Calculated properties

[r2SCAN+rVV10] P63/mmc Tm(10-10) on Pnma GeS(100) (remark: this method failed a lab check: work of separation): interface separation energy = 2.40 J m⁻²